| Crystal | Case | Method | Remark | Number of broken back bonds in the cell |
|---|---|---|---|---|
| initially bare CoSi2(111), ending in a Si-Co-Si trilayer, after adsorbing 3.6 H per nm² | surface unit cell of 1.10 nm² | r2SCAN+rVV10 | - | 0.0 |
| β-Si₃N₄(10-10) with 1.5 × 10¹⁴ Cl atoms/cm² adsorbed on the previously clean surface | surface unit cell of 1.32 nm² | r2SCAN+rVV10 | a rebuilt layer, which a real surface needn't reach | 3 |
| reorganized amorphous SiO₂ surface with fluorine after HF adsorption to a coverage of 5.5 nm⁻² | surface unit cell of 1.45 nm² | r2SCAN+rVV10 | a rebuilt layer, which a real surface needn't reach; one patch of a glass that a learned potential made | 9 |
| (0001)-oriented α-phase Al₂O₃ (initially adsorbate-free) with 2 Cl substituted per O removed, at 0.7 O removed per nm² | surface unit cell of 1.37 nm² | r2SCAN+rVV10 | - | 0.0 |
| HF-dosed hydroxylated m-HfO₂(001), 7.6 bridging OH/nm² before dosing and 5.7 HF/nm² adsorbed | surface unit cell of 1.05 nm² | r2SCAN+rVV10 | a rebuilt layer, which a real surface needn't reach | 2 |
| H adsorbed on clean Mo(110), coverage 4.8 nm⁻² | surface unit cell of 0.84 nm² | r2SCAN+rVV10 | - | 0.0 |
| NiAl (110) surface, bare before adsorption, with 4.3 × 10¹⁴ F atoms/cm² adsorbed | surface unit cell of 0.92 nm² | r2SCAN+rVV10 | a rebuilt layer, which a real surface needn't reach | 7 |
| H adsorbed on clean Al(110), coverage 8.9 nm⁻² | surface unit cell of 0.90 nm² | r2SCAN+rVV10 | a rebuilt layer, which a real surface needn't reach | 6 |
| initially clean (10-10) surface of AlN after 4.3 N per nm² have each been replaced by 3 F | surface unit cell of 0.93 nm² | r2SCAN+rVV10 | a rebuilt layer, which a real surface needn't reach | 1 |
| clean (2×2) adatom-reconstructed Si(111) surface, with rest atoms, after uptake of 7.8 H atoms/nm² | surface unit cell of 1.53 nm² | r2SCAN+rVV10 | a rebuilt layer, which a real surface needn't reach | 10 |
| O-adsorbed Ge(100) (θ = 1.6 O/nm², clean starting surface: p(2×2), buckled dimers) | surface unit cell of 1.28 nm² | r2SCAN+rVV10 | a rebuilt layer, which a real surface needn't reach | 2 |
| RuAl (110) surface, bare before adsorption, with 23.9 × 10¹⁴ F atoms/cm² adsorbed | surface unit cell of 1.00 nm² | r2SCAN+rVV10 | a rebuilt layer, which a real surface needn't reach; r2SCAN+rVV10's magnetism here may be an artefact | 50 |
| HF-dosed hydroxylated m-ZrO₂(-111), 4.5 bridging OH/nm² before dosing and 1.5 HF/nm² adsorbed | surface unit cell of 1.33 nm² | r2SCAN+rVV10 | a rebuilt layer, which a real surface needn't reach | 2 |
| initially bare Cu(100), after adsorbing 23.7 O per nm² | 1.01 nm² cell | r2SCAN+rVV10 | a rebuilt layer, which a real surface needn't reach; its electronic state is in doubt; r2SCAN+rVV10's magnetism here may be an artefact | 104 |
| initially unpassivated cubic TaN(100) with fluorine adsorbed to an areal density of 15.6 atoms/nm² | surface unit cell of 0.77 nm² | r2SCAN+rVV10 | a rebuilt layer, which a real surface needn't reach; r2SCAN+rVV10's magnetism here may be an artefact; the slab may be too thin; the starting surface has a lower form | 16 |
| a rearranged form of hydroxylated hexagonal La2O3(0001), with OH, after replacing 2.5 OH per nm² by F | 1.20 nm² cell | r2SCAN+rVV10 | - | 0.0 |